Formula	System	Functional	Remark	Result
atomic phosphorus incorporated interstitially just below the Si-terminated (111) facet of CoSi2	2.0 P/nm², most stable site at depth ≤ 2.58 Å	rev-vdW-DF2	this method missed its lab check on pure metals; the thin clean slab is slightly more stable with its upper planes slid; metastable, as a structure with a displaced host atom lies over 1 eV lower	absorption energy of P relative to PH3(g) − 3/2 H2(g) (negative = exothermic) 2.49 eV; energy referenced to phosphorus adsorbed on the surface 3.12 eV
C absorbed interstitially just beneath the Al3Sc(111) surface with Al/Sc termination	C coverage of 1.1 atoms/nm², most favorable site 2.15 to 4.3 Å beneath the surface	r2SCAN+rVV10 on rescaled rev-vdW-DF2 geometries	the same calculation in rev-vdW-DF2 missed its lab check on pure metals; run without spin, though it may be magnetic	absorption energy (C referenced to gas-phase CH4 − 2 H2, negative = exothermic) 1.85 eV; energy referenced to carbon adsorbed on the surface -0.09 eV